Calculated properties

Compound	System	Functional	Remark	Ideal coercive field from the steepest point of the switching energy profile, forward [MV/cm]	Intrinsic coercive field from the maximum slope of the switching path, backward [MV/cm]
polar o-Hf0.5Zr0.5O2 co-doped with cation-site La (6.25%) and anion-site H (3.12%)	fully relaxed, one Hf15Zr15La2O62H2 SQS, uniform shift-across (SA) switching path through Pbcm, O passing through the cation planes	DFT (LDA)	the same calculation in r2SCAN+rVV10 missed its lab check; real films switch at far lower fields	16.4	16.2